DFT-r2SCAN gives CaBiTaO5 in Pbca a rigidity modulus of 42 GPa and an E-modulus of 106 GPa.

DFT-r2SCAN predicts that the (211) face of AlGa4Co in I4/mcm (no spin) has a work function Φ of 4.32 eV.

DFT-r2SCAN gives NdAlO3 in R-3c an incompressibility of 207 GPa.

DFT-r2SCAN gives Al2Li3 in R-3m a ρ(300 K) of 10.5 μΩ cm.